Task: estimate the DFT-r2SCAN result for LiNi4Ge2 (lithium nickel germanide) in P4_2/mnm.
Answer: average energy of a set of vacancies 1.44 eV